* WMo8 [#139], (101) slab, 8.9 Å thin film: r²SCAN surface energy γ 3.47 J/m2
* Ni4CuAl3 [#123], (110) slab, 8.1 Å thin film: r²SCAN density of electronic states g(E) within roughly 0.2 eV on either side of the Fermi level 0.555 states/eV per atom